First-principles data

formula; symmetry; method; E_f [eV/atom]
SbTe; P-3m1; PBEsol; -0.10